{"formula": "Sr2Rh7P6", "sg": "P-421m", "xc": "r2SCAN meta-GGA", "average Bader volume of Sr [Å3]": 17.8, "average Bader volume of Rh [Å3]": 17.1, "average Bader volume of P [Å3]": 16.4}
{"formula": "Ag6GaAl", "sg": "P4/mmm", "xc": "r2SCAN meta-GGA", "average Bader volume of Ag [Å3]": 17.8, "average Bader volume of Ga [Å3]": 15.7, "average Bader volume of Al [Å3]": 11.9}
{"formula": "YScS2", "sg": "R-3m", "xc": "r2SCAN meta-GGA", "average Bader volume of Y [Å3]": 15.0, "average Bader volume of Sc [Å3]": 11.0, "average Bader volume of S [Å3]": 25.7}
{"formula": "YRuP", "sg": "P-62m", "xc": "r2SCAN meta-GGA", "average Bader volume of Y [Å3]": 13.5, "average Bader volume of Ru [Å3]": 18.5, "average Bader volume of P [Å3]": 18.9}
{"formula": "Zr3RhPt2In2Al", "sg": "Amm2", "xc": "r2SCAN meta-GGA", "average Bader volume of Zr [Å3]": 14.3, "average Bader volume of Rh [Å3]": 24.1, "average Bader volume of Pt [Å3]": 27.2, "average Bader volume of In [Å3]": 19.8, "average Bader volume of Al [Å3]": 8.0}
{"formula": "Nb6Mo3Mn", "sg": "P21/m", "xc": "r2SCAN meta-GGA", "average Bader volume of Nb [Å3]": 16.1, "average Bader volume of Mo [Å3]": 18.5, "average Bader volume of Mn [Å3]": 15.5}
{"formula": "Sc4PdCu2Al", "sg": "R-3m", "xc": "r2SCAN meta-GGA", "average Bader volume of Sc [Å3]": 11.7, "average Bader volume of Pd [Å3]": 28.0, "average Bader volume of Cu [Å3]": 22.1, "average Bader volume of Al [Å3]": 23.9}
{"formula": "Lu2GeBr2", "sg": "R-3m", "xc": "r2SCAN+rVV10", "average Bader volume of Lu [Å3]": 15.2, "average Bader volume of Ge [Å3]": 31.4, "average Bader volume of Br [Å3]": 36.4}
{"formula": "Cs2CaMgAs2", "sg": "P-4m2", "xc": "r2SCAN+rVV10", "average Bader volume of Cs [Å3]": 39.7, "average Bader volume of Ca [Å3]": 14.6, "average Bader volume of Mg [Å3]": 8.5, "average Bader volume of As [Å3]": 48.1}
{"formula": "Ti2WPd", "sg": "P4/mmm", "xc": "r2SCAN meta-GGA", "average Bader volume of Ti [Å3]": 10.0, "average Bader volume of W [Å3]": 21.8, "average Bader volume of Pd [Å3]": 20.4}
{"formula": "BaRuInGa2", "sg": "P4/mmm", "xc": "r2SCAN meta-GGA", "average Bader volume of Ba [Å3]": 28.2, "average Bader volume of Ru [Å3]": 22.4, "average Bader volume of In [Å3]": 26.1, "average Bader volume of Ga [Å3]": 22.4}
{"formula": "CrMn3Ga2C2", "sg": "P3m1", "xc": "r2SCAN meta-GGA", "average Bader volume of Cr [Å3]": 9.5, "average Bader volume of Mn [Å3]": 9.9, "average Bader volume of Ga [Å3]": 16.5, "average Bader volume of C [Å3]": 9.6}